Mg4PdCu3 in P4/mmm was studied in DFT (r2SCAN), where its mean net atomic charge of Mg from Bader analysis equals 1.56 e, its mean net atomic charge of Pd from Bader analysis equals -2.01 e and its mean net atomic charge of Cu from Bader analysis equals -1.41 e.
Within DFT (r2SCAN), LaNiAg2 in Cmcm is found to have a mean net atomic charge of La from Bader analysis of 1.45 e, a mean net atomic charge of Ni from Bader analysis of -0.39 e and a mean net atomic charge of Ag from Bader analysis of -0.53 e.
tetragonal NiS (nickel(II) sulfide) in No. 136 was studied in DFT (r2SCAN), where its mean net atomic charge of Ni from Bader analysis equals 0.55 e and its mean net atomic charge of S from Bader analysis equals -0.55 e.
monoclinic Pr₂(HPO₃)₃·H₂O in No. 14 was studied in DFT (r2SCAN), where its mean net atomic charge of Pr from Bader analysis equals 2.38 e, its mean net atomic charge of H from Bader analysis equals -0.10 e, its mean net atomic charge of P from Bader analysis equals 3.67 e and its mean net atomic charge of O from Bader analysis equals -1.53 e.
Within r²SCAN+rVV10, orthorhombic Fr₃PaSe₄ in No. 65 is found to have a mean net atomic charge of Fr from Bader analysis of 0.78 e, a mean net atomic charge of Pa from Bader analysis of 2.18 e and a mean net atomic charge of Se from Bader analysis of -1.13 e.
Within r²SCAN+U, Fr2KMo3F12 in R-3m is found to have a mean net atomic charge of Fr from Bader analysis of 0.96 e, a mean net atomic charge of K from Bader analysis of 0.91 e, a mean net atomic charge of Mo from Bader analysis of 2.18 e and a mean net atomic charge of F from Bader analysis of -0.78 e.
Within DFT (r2SCAN), C49 hafnium digermanide is found to have a mean net atomic charge of Hf from Bader analysis of 1.52 e and a mean net atomic charge of Ge from Bader analysis of -0.76 e.
Within DFT (r2SCAN), Hf2Zr6Co3Au in C222 is found to have a mean net atomic charge of Hf from Bader analysis of 0.77 e, a mean net atomic charge of Zr from Bader analysis of 0.91 e, a mean net atomic charge of Co from Bader analysis of -1.64 e and a mean net atomic charge of Au from Bader analysis of -2.06 e.
rhombohedral LaCo₃Si₇ in No. 167 was studied in DFT (r2SCAN), where its mean net atomic charge of La from Bader analysis equals 1.41 e, its mean net atomic charge of Co from Bader analysis equals -0.58 e and its mean net atomic charge of Si from Bader analysis equals 0.05 e.
trigonal V₂C (divanadium carbide) in No. 164 was studied in DFT (r2SCAN), where its mean net atomic charge of V from Bader analysis equals 0.88 e and its mean net atomic charge of C from Bader analysis equals -1.76 e.
Within DFT (r2SCAN), monoclinic FeNi₈Pd₃ in No. 6 is found to have a mean net atomic charge of Fe from Bader analysis of 0.59 e, a mean net atomic charge of Ni from Bader analysis of 0.04 e and a mean net atomic charge of Pd from Bader analysis of -0.31 e.
Within r²SCAN+rVV10, AuGe3Te4 in Imm2 is found to have a mean net atomic charge of Au from Bader analysis of -0.22 e, a mean net atomic charge of Ge from Bader analysis of 0.39 e and a mean net atomic charge of Te from Bader analysis of -0.23 e.
orthorhombic ErPtZn in No. 62 was studied in DFT (r2SCAN), where its mean net atomic charge of Er from Bader analysis equals 1.67 e, its mean net atomic charge of Pt from Bader analysis equals -1.76 e and its mean net atomic charge of Zn from Bader analysis equals 0.09 e.
orthorhombic Ta₆Fe₅Co in No. 71 was studied in DFT (r2SCAN), where its mean net atomic charge of Ta from Bader analysis equals 0.84 e, its mean net atomic charge of Fe from Bader analysis equals -0.84 e and its mean net atomic charge of Co from Bader analysis equals -0.88 e.
Ir3InB2 in Pmma was studied in DFT (r2SCAN), where its mean net atomic charge of Ir from Bader analysis equals -0.41 e, its mean net atomic charge of In from Bader analysis equals 0.76 e and its mean net atomic charge of B from Bader analysis equals 0.23 e.
Cs2CoFeS4 in Fddd was studied in r²SCAN+rVV10, where its mean net atomic charge of Cs from Bader analysis equals 0.83 e, its mean net atomic charge of Co from Bader analysis equals 0.87 e, its mean net atomic charge of Fe from Bader analysis equals 1.11 e and its mean net atomic charge of S from Bader analysis equals -0.91 e.
monoclinic Y₆As₂TeS₃ in No. 12 was studied in DFT (r2SCAN), where its mean net atomic charge of Y from Bader analysis equals 1.74 e, its mean net atomic charge of As from Bader analysis equals -1.97 e, its mean net atomic charge of Te from Bader analysis equals -1.44 e and its mean net atomic charge of S from Bader analysis equals -1.69 e.
Within DFT (r2SCAN), tetragonal Y₂Pt₄AuGa₃ in No. 115 is found to have a mean net atomic charge of Y from Bader analysis of 1.87 e, a mean net atomic charge of Pt from Bader analysis of -1.15 e, a mean net atomic charge of Au from Bader analysis of -0.59 e and a mean net atomic charge of Ga from Bader analysis of 0.49 e.
Within DFT (r2SCAN), BaLaSi4N7 in P63mc is found to have a mean net atomic charge of Ba from Bader analysis of 1.49 e, a mean net atomic charge of La from Bader analysis of 2.05 e, a mean net atomic charge of Si from Bader analysis of 3.11 e and a mean net atomic charge of N from Bader analysis of -2.29 e.
orthorhombic Ta₄FeC₂ in No. 63 was studied in DFT (r2SCAN), where its mean net atomic charge of Ta from Bader analysis equals 1.34 e, its mean net atomic charge of Fe from Bader analysis equals -1.27 e and its mean net atomic charge of C from Bader analysis equals -2.04 e.
monoclinic CaNiSn₂ in No. 11 was studied in DFT (r2SCAN), where its mean net atomic charge of Ca from Bader analysis equals 1.41 e, its mean net atomic charge of Ni from Bader analysis equals -0.68 e and its mean net atomic charge of Sn from Bader analysis equals -0.37 e.
Within DFT (r2SCAN), orthorhombic Au₃Ga₂Sn in No. 51 is found to have a mean net atomic charge of Au from Bader analysis of -0.62 e, a mean net atomic charge of Ga from Bader analysis of 0.66 e and a mean net atomic charge of Sn from Bader analysis of 0.52 e.
Within DFT (r2SCAN), tetragonal SrCu₄P₃ in No. 123 is found to have a mean net atomic charge of Sr from Bader analysis of 1.37 e, a mean net atomic charge of Cu from Bader analysis of 0.26 e and a mean net atomic charge of P from Bader analysis of -0.81 e.
tetragonal Sr₂Pd₄InAs₃ in No. 115 was studied in DFT (r2SCAN), where its mean net atomic charge of Sr from Bader analysis equals 1.42 e, its mean net atomic charge of Pd from Bader analysis equals -0.49 e, its mean net atomic charge of In from Bader analysis equals 0.46 e and its mean net atomic charge of As from Bader analysis equals -0.44 e.